Within r²SCAN+rVV10, MgCd₃S₄ (magnesium cadmium sulfide) (P4̄3m) is found to have a formation energy of -1.00 eV/atom.

Ti₁₂N₁₃ (titanium nitride) (P3̄m1) was studied in r²SCAN+rVV10, where its formation energy equals -1.90 eV/atom.

Within r²SCAN+rVV10, CaLa₂AlBr₃ (calcium lanthanum aluminum bromide) (P4/mmm) is found to have a V/N of 32.7 Å³ per atom.

Within DFT (r2SCAN), intermetallic Sc₂HfFe₅Co (P3̄m1) is found to have a net magnetization of 1.15 Bohr magnetons per atom.

LiTa(BO3)2 (R-3) was studied in hybrid DFT (HSE06), where its calculated minimum direct band gap equals 5.77 eV and its calculated SOC-corrected band gap equals 5.69 eV.

Within DFT (r2SCAN), Han purple (BaCuSi₂O₆) (I4/mmm) is found to have a formation energy of -2.69 eV/atom.

SbB₃O₆ (Pa3̄) was studied in DFT (r2SCAN), where its bulk modulus K equals 12 GPa.

Nb₅As₆ (niobium arsenide) (P6̄m2) was studied in DFT (r2SCAN), where its density equals 7.56 g/cm3, its cohesive energy Ec equals 5.15 eV/atom and its D(EF) equals 0.392 per eV per atom.